Formula, Space group, Theory, Result, observed
magnesium vanadium oxide (MgVO₂), "R3̄m, no. 166", r2SCAN+U, mass per unit volume 4.61 g/cm^3, -
Na2PdO2, Immm, PBE, mass per unit volume 4.56 g/cm^3; decomposition energy ΔE_d (compound minus competing phases) 52 meV/atom; crystal binding energy relative to isolated atoms 3.46 eV/atom, "Na2PdO2 (orthorhombic): density = 4.6 g/cm³ (X-ray density, X-ray diffraction)"
Fe(SeO₄)(OH), "Cc, no. 9", r2SCAN+U, mass per unit volume 3.89 g/cm^3, -
potassium iron selenide (KFeSe₂), "C2/c, no. 15", r2SCAN, mass per unit volume 3.74 g/cm^3; decomposition energy ΔE_d (compound minus competing phases) -56 meV/atom; crystal binding energy relative to isolated atoms 3.57 eV/atom, -